compound, space group, system, method, remark, p-orbital spin population in the atom's PAW sphere [electrons]
β-Ga2O3, C2/m, "C(O)–Ge(Ga) center, charge 0, spin 1/2, on the Ga site with 4 O at a mean 1.84 Å and the O site with 3 Ga at a mean 1.87 Å, about C1 symmetry, nucleus: O with 1 Ge at 1.81 Å and 3 Ga at 2.03 to 2.22 Å, 2.96 Å from the atom with the most spin", hybrid DFT (HSE06), -, 0.007
monoclinic HfO2, P2_1/c, "Sc(Hf)–Zr(Hf) center, charge 0, spin 1/2, about C1 symmetry, nucleus: O with 2 Hf at 2.02 to 2.11 Å and 1 Sc at 2.06 Å, 2.77 Å from the atom with the most spin", hybrid DFT (HSE06), -, 0.031
sapphire (Al2O3), -, "Cl(O)–F(O) center, charge -1, spin 1/2, about C1 symmetry, nucleus: O with 4 Al at 1.79 to 2.02 Å, 2.67 Å from the atom with the most spin", hybrid DFT (HSE06), this charge is never the stable one, 0.049
monoclinic ZrO2, P21/c, "Au on Zr's site, charge -2, spin 1/2, about C1 symmetry, nucleus: O with 2 Zr at 2.00 to 2.09 Å and 1 Au at 2.08 Å, 2.08 Å from the atom with the most spin", hybrid DFT (HSE06), -, 0.090
wurtzite GaN, -, "S(N)–V(Ga) center, charge 0, spin 1, about C1 symmetry, nucleus: N with 3 Ga at 1.93 to 1.94 Å, with the most spin, mean of 2 alike", hybrid DFT (HSE06), -, 0.545
MgO, Fm-3m, "B(Mg)–Ga(Mg) center, charge +1, spin 1/2, about Cs symmetry, nucleus: O with 1 B at 1.53 Å and 5 Mg at 2.09 to 2.40 Å, 1.53 Å from the atom with the most spin, mean of 2 alike", hybrid DFT (HSE06), this charge is never the stable one, 0.020
wurtzite AlN, P63mc, "Be on Al's site next to Ge on Al's site, charge +1, spin 1/2, about C1 symmetry, nucleus: N with 4 Al at 1.89 to 1.90 Å, 2.89 Å from the atom with the most spin", hybrid DFT (HSE06), -, 0.033